First-principles data

With OFR2, we obtain for beta-cristobalite SiO2 in I-42d (+4.5% biaxial strain in the (100) plane) an energy relative to the unstrained cell of 17.82 meV/atom and a mean in-plane stress, positive in tension of 4.364 GPa.
Calculations on lanthanum titanium tantalum oxide (LaTiTaO6) in P-31c (+1% biaxial strain parallel to (0001)) with r²SCAN yield an energy relative to the unstrained cell of 2.650 meV/atom and a mean in-plane stress, positive in tension of 3.119 GPa.